DFT results

When a free-standing (100) film of 8 cation layers cut from cubic (Fm-3m) ZrO2 (bare, held to its symmetry) is calculated with one-shot HSE06 on r2SCAN+rVV10 orbitals and geometries (remark: this method missed its lab check; keeps its phase only while its symmetry is held; the k-mesh can miss a band edge), the ionisation energy I from bulk Ev (mean of top and bottom faces) is 8.61 eV.

We ran LAK on r2SCAN geometries on an O atom (of a hydroxyl; neighbours In at 2.18 Å (which has 6 O), In at 2.24 Å (6 O), In at 2.61 Å (5 O); H at 0.975 Å; 0.97 Å from the defect) at interstitial H (charge -1; as a hydroxyl; nearest metals In at 2.4 Å, In at 2.5 Å, Ga at 2.8 Å, In at 2.9 Å and In at 3.0 Å) in non-crystalline In-Ga oxide of metal composition In:Ga = 1:1 (remark: such values missed their lab check; a learned potential made the glass; it may ionize in a larger cell; metals trap two of the electrons, and in HSE06 such forms are almost never as stable as charge +1; includes a lasting rearrangement of the glass; the sign means little, as η is near 1) and found that its electric quadrupole coupling constant C_Q of the O-17 nucleus is -6.00 MHz and its ηQ is 0.76.

When a single W adatom at a close-packed step on vicinal Ag(100) is calculated with transition-state theory on r2SCAN+rVV10 (remark: this method missed its lab check on barriers; the adatom is metastable, as it's lower once it enters or rearranges the surface; the prefactor is assumed, and may be tenfold off), the intralayer hop rate per path on the terrace, 25 °C is 16000 s⁻¹, the intralayer hop rate per path on the terrace, 100 °C is 680000 s⁻¹, the intralayer hop rate per path on the terrace, 250 °C is 5e+07 s⁻¹ and the intralayer hop rate per path on the terrace, 400 °C is 5.4e+08 s⁻¹.

When one Cl2 molecule in a-SiOC (9 at.% C, H-free, Si₄₂C₁₀O₆₄ supercell) is calculated with rev-vdW-DF2 on r2SCAN+rVV10 geometries (remark: not checked against measurements; the glass is a bond-switching model; for the intact gas, which may also react with the glass), the incorporation energy at the lowest-energy site (relative to the isolated gas species, negative if bound, median of 5 supercells) is -0.63 eV.

We ran r2SCAN + T-matrix and Boltzmann transport on the Ag_Si defect in 3C-silicon carbide (neutral defect with 3 unpaired electrons) (remark: this method missed its lab check; leaves out scattering by the defect's spin or reorientation; may not be converged in the phonon mesh; rough, as it's largely extrapolated to long waves) and found that its lattice thermal conductivity (LTC) with 1 × 10^21 defects/cm^3 at T = 300 K is 67.4 W/m·K.

When a Si atom (in C3H9Si; bonded to 3 C, and to O of the surface) of the adsorbed product of the step SiMe3(NMe2) → SiMe3* + NMe2* on (2×2)-O/Ru(0001) (0.25 ML, hcp hollow) (at a coverage of 0.99/nm²) is calculated with r2SCAN+rVV10 (remark: the product may have lower forms), the minimum Si–C bond length is 1.86 angstrom, the largest bonded Si–C distance is 1.87 angstrom, the adsorbate–substrate bond distance d(Si–O) is 1.68 angstrom and the vertical distance above the highest heavy atom of the adsorbate-free surface is 2.0 angstrom.

When the N dopant at the O site of amorphous In-Ga-O with cation ratio In:Ga = 2:1 (O site originally coordinated by Ga (1.83 Å) and two In (2.03 and 2.11 Å)) is calculated with DD-PBE0 (remark: a learned potential made the glass; not checked against measurements, and a related check on crystals missed; a single hole may be bound too weakly; one site in one model), the correlation energy U is 0.11 eV.

We ran r2SCAN on r2SCAN+rVV10 geometries on a Cl atom (bonded to B) of intact adsorbed BCl3 on uncovered (111) face of iridium (at a coverage of 0.98/nm²) (remark: at best metastable, as a reacted form is lower) and found that its ground-state q_Bader(Cl) is -0.70 e, its Bader charge of Cl with the core hole (hole charge included) is -0.02 e and its screening electrons gained by the adsorbate with the core hole (Bader count, which overstates charge transfer) is 0.60.

When PH* on the Mo/N-terminated β-Mo₂N(001) surface is calculated with optB88-vdW//rev-vdW-DF2 (remark: the same calculation in rev-vdW-DF2 missed its lab check; the program warned about an electronic state), the formation energy referenced to gas-phase PH₃ and H₂ is -2.34 eV.

When gaseous Al(SiCl3)Cl2 (name: dichloro(trichlorosilyl)aluminium) is calculated with r2SCAN-D4//ωB97X-D3(BJ) (remark: not checked against measurements), the ionization energy without geometry relaxation is 9.98 eV, the adiabatic ionization energy (rearranged cation) is 9.01 eV, the E(neutral) − E(anion) with both at the neutral equilibrium geometry is 0.98 eV, the adiabatic EA is 1.97 eV and the anion vertical electron detachment energy (VEDE) is 2.97 eV.

When the gas-phase reaction SeEt2 + HF → SeEtF + C2H6 is calculated with PBE0-D3(BJ) (remark: not checked against measurements; the barrier from the reactants' complex may be much higher), the enthalpy of activation at 298 K (one step, relative to separated reactants) is 283.7 kJ/mol and the entropy of the transition state relative to the separated reactants at 298 K and 1 bar, single step is -129 J/(mol K).

We ran r2SCAN+rVV10 on the reaction Ni* + F* + SiCl4(g) → NiCl* + SiFCl3(g) at a top Ni atom (originally bonded to 5 F) on (110) facet of NiF₂ (surface area of 1.20 nm² per cell) (remark: not checked against measurements; a state may be metastable) and found that its ligand uptake energy (negative = exothermic) is -0.54 eV.

When an O atom (bonded to 3 In and 1 Zn; 3.62 Å from the defect) at an O vacancy (charge 0; the missing O was bonded to 2 In and 1 Ga; nearest metals Ga at 1.5 Å, In at 1.8 Å, In at 2.5 Å, Ga at 3.4 Å and Zn at 3.5 Å) in amorphous In-Ga-Zn-O (In:Ga:Zn = 3:1:2) is calculated with HSE06 on r2SCAN geometries (remark: such values missed their lab check; a learned potential made the glass), the electric quadrupole coupling constant C_Q of the O-17 nucleus is -2.04 MHz.

We ran rev-vdW-DF2 on the elementary step Al(CH₃)₃F* + TaF₄* → Al(CH₃)₂F* + Ta(CH₃)F₄* on Al-terminated Al₃Ta(110) (remark: this method puts whole depositions too far uphill) and found that its ΔE_rxn (species adsorbed separately) is -0.38 eV.

When the C_O defect in bixbyite indium oxide [Ia3̄] (charge +2, C1 symmetry, local vibrational mode: the 3rd highest of 3) is calculated with HSE06 at r2SCAN's lattice (remark: its lab check passed, but had no case like this), the harmonic vibrational wavenumber is 859 cm^-1.

We ran DFT-r2SCAN on a Zn atom (bonded to 5 O; to 4 O without the defect; 3.78 Å from the defect) at interstitial H (charge -1; as H on metal; nearest metals Ga at 1.7 Å, Ga at 1.8 Å, Ga at 3.2 Å, Ga at 3.3 Å and Ga at 3.6 Å) in amorphous Ga-Zn oxide (Ga:Zn = 2:1) (remark: such values missed their lab check; a learned potential made the glass; usually not the lowest form at this charge; includes a lasting rearrangement of the glass; the sign means little, as η is near 1) and found that its C_Q (e²qQ/h) of ⁶⁷Zn is -23.7 MHz and its ηQ is 0.95.

When P on N's site in wurtzite AlN [P63mc] (charge +1, spin 1/2, about C3v symmetry, nucleus: Al with 4 N at 1.90 to 1.91 Å, 3.1 Å from the atom with the most spin) is calculated with DD-PBE0 on HSE06 geometries, the e²qQ/h of ²⁷Al is 1.10 MHz and the Voronoi atomic spin population ρ is 0.002 electrons.

We ran r2SCAN with semicore states on an O atom (bonded to 1 In and 3 Zn at 1.89 to 2.14 Å) in amorphous InGaZnO4 (cooled at 270 K/ps) (defect-free, quenched sample 4) (remark: such values missed their lab check; a learned potential made the glass; the sign means little, as η is near 1) and found that its electric quadrupole coupling constant C_Q of the O-17 nucleus is -1.37 MHz.

When the reaction NH2N* → NH2* + N* on Rh(211) is calculated with r2SCAN+rVV10//rev-vdW-DF2 (remark: not checked against measurements; the slab's lower magnetic state isn't used), the ΔE_rxn (species adsorbed separately) is -1.87 eV.

We ran PBEsol on r2SCAN geometries on an added Ru atom in a-Zr₂Al₂O₇ (ensemble mean over amorphous models, lowest-energy site in each) (remark: not checked against measurements; a learned potential made the glass) and found that its (+4/+3) level relative to the valence band maximum is 0.79 eV, its (+3/+2) level relative to the valence band maximum is 1.59 eV, its (+2/0) level relative to the valence band maximum is 2.04 eV and its (0/-1) level relative to the valence band maximum is 3.62 eV.

We ran transition-state theory on PBE0-D3(BJ)//ωB97M-V on the gas-phase reaction NbI5 + NH3 → NbI4(NH2) + HI (remark: not checked against measurements; the saddle lies below the separated products; the barrier from the reactants' complex may be much higher) and found that its lg(k′/s⁻¹) at 200 °C and 100 Pa coreactant partial pressure, pseudo-first-order is -1.4, its lg(k′/s⁻¹) at 300 °C and 100 Pa coreactant partial pressure, pseudo-first-order is -0.8 and its lg(k′/s⁻¹) at 400 °C and 100 Pa coreactant partial pressure, pseudo-first-order is -0.3.

We ran r2SCAN with HSE06 band edges on P on C's site in B4C [Cm] (on the 2a site with 6 B neighbours at a mean 1.74 Å) (remark: such peaks were too low in GaN; this method missed its lab check on levels) and found that its peak emission energy Eem for hole capture at charge -1 (if radiative) is 2.14 eV.

When the (112̄0)-plane 180° domain wall of wz-Zn₀.₆₆₇Mg₀.₃₃₃O (armchair-type inversion domain boundary, one disorder realization with 240 sites) is calculated with r2SCAN+rVV10, the single-domain lattice constant a is 3.239 angstrom and the c (single domain) is 5.158 angstrom.

We ran DFT (LDA) on Mg and Zr co-doped wurtzite GaN (16.7% and 16.7% of cation sites, respectively) ((0001) film, in-plane biaxial strain -2%, a single quasi-random Ga₃₂Mg₈Zr₈N₄₈ configuration) (remark: not checked against measurements) and found that its electromechanical coupling coefficient k_t² is 5.4 %.

When a Nᵢ-Nᵢ pair in monoclinic hafnium oxide [P2₁/c] (defect charge +1, electron spin 1/2, point symmetry ~C1) is calculated with r2SCAN on HSE06 geometries (remark: this charge is never the stable one), the total hafnium spin population is 0.05 electrons, the total nitrogen spin population is 0.63 electrons and the total oxygen spin population is 0.32 electrons.

When a surface O atom (bonded to 3 Al; 3.3 Å below the adsorbate-free surface's top heavy atom) beside intact adsorbed CF2 on amorphous Al2O3 with 7.2 OH per nm² (coverage 0.90 per nm²) is calculated with r2SCAN+rVV10 (remark: one small patch, and a learned potential made the glass; the surface is metastable, as it has a lower form; at best metastable, as a reacted form is lower; a bond of the surface opens), the minimum O–Al bond length is 1.76 angstrom and the largest bonded O–Al distance is 2.07 angstrom.

We ran DFT-r2SCAN on the W_Y defect in C-type yttrium oxide (at the 8a Wyckoff position with 6 O nearest neighbours, average distance 2.28 Å) and found that its closest tungsten–oxygen distance, charge state +3 is 1.95 angstrom, its off-center distance of the W dopant, charge state +3 is 0.00 angstrom, its closest tungsten–oxygen distance, charge state +1 is 2.07 angstrom, its off-center distance of the W dopant, charge state +1 is 0.00 angstrom, its closest tungsten–oxygen distance, charge state -1 is 2.18 angstrom and its off-center distance of the W dopant, charge state -1 is 0.23 angstrom.

When gaseous PtBr2⁻ (doublet, anion of: platinum dibromide) is calculated with ωB97X-D3(BJ), the ZPE is 0.035 eV.

We ran DFT (LDA) on the tetragonal (P42/nmc) phase of ZrO₂ doped with Er on 6.25% of cation sites, with 1.56% of the O sites vacant for charge compensation (on a (001) polar-phase template at -2% epitaxial strain, in its own energetically favored orientation, one Zr₃₀Er₂O₆₃ quasirandom configuration) (remark: the same calculation in r2SCAN+rVV10 missed its lab check) and found that its mean static relative permittivity at constant strain is 32.5, its static κ normal to the film at fixed strain, in-plane fourfold axis is 38.1, its lowest principal static κ at fixed strain is 22.8, its intermediate principal component of the static permittivity tensor (clamped) is 35.7 and its highest principal static relative permittivity at constant strain is 39.0.

We ran PBEsol ΔSCF on r2SCAN+rVV10 geometries on a surface N atom (bonded to 4 Ta, and to Si of the adsorbate; 0.4 Å above the adsorbate-free surface's top heavy atom) beside reacted SiMe3(NMe2) (split into C3H9Si (on N) and C2H6N (on Ta)) on distorted, bare (100) slab of cubic TaN (at a coverage of 0.65/nm²) (remark: its lab check passed, but had no case like this; the thin slab distorts; the surface is metastable, as it has a lower form; the slab is probably too thin, so it may be 0.4 eV off; other products may be lower) and found that its N 1s core-electron binding energy (CEBE) from EF on a scale anchored to one measured line is 398.24 eV and its nitrogen 1s core-electron binding energy shift (ΔCEBE) from the same level in the substrate is -0.39 eV.

We ran r2SCAN-D4//ωB97X-D3(BJ) on the gas-phase dissociation SiH2(NsBu2) → SiH(NsBu2) + H (remark: not checked against measurements) and found that its 0 K bond dissociation energy is 2.34 eV.

When an In atom (bonded to 6 O; 3.84 Å from the defect) at interstitial H (charge +1; as a hydroxyl; nearest metals Zn at 2.3 Å, In at 2.6 Å, In at 2.6 Å, Zn at 2.6 Å and In at 2.9 Å) in amorphous In-Zn oxide (In:Zn = 2:1) is calculated with HSE06 on r2SCAN geometries (remark: such values missed their lab check, which had only other elements; a learned potential made the glass), the ¹¹⁵In C_Q is 133 MHz.